DFT results

DFT (LDA) predicts that trigonal Sn₂TiTaC₄ (space group P3m1, #156) has a ΔHf of 0.5 eV/atom.

mBEEF predicts that NiPt2Ag3Bi6 (space group R-3) has a density of states within about 0.4 eV of the Fermi energy of 0.354 states/eV per atom.